Calculated properties

Ti2ZrHfSe8, 2D sheet, in-plane uniaxial ε = +0.5%, ⊥ shortest lattice translation by PBEsol -> strain energy 0.109 meV/atom, uniaxial stress as force per unit width (positive for tension) 0.350 N/m
Cs2SeS2 (Cmc2_1, no. 36), -3% axial strain along [001] at fixed cross-section by SevenNet-0 (machine-learned potential) -> strain energy 1.613 meV/atom, stress along the uniaxial loading direction (positive for tension) -0.471 GPa
BiBa2KO5 (Immm, no. 71), -1% biaxial strain parallel to (010) by MACE-MPA-0 (machine-learned potential) -> strain energy 1.835 meV/atom, half-trace of the in-plane stress tensor (compression negative) -1.497 GPa
Co5IrSc6 (Cmmm, no. 65), +1.5% [001] uniaxial strain by SevenNet-0 (machine-learned potential) -> strain energy 0.902 meV/atom, stress along the uniaxial loading direction (positive for tension) 1.264 GPa